Simulation summary

Task: estimate the GGA-PBEsol result for AsAl$_{3}$N$_{3}$Sb (space group Cm, monoclinic).
Answer: electronic DOS in a window of about ±0.2 eV centered on the Fermi energy 0.053 states/eV per atom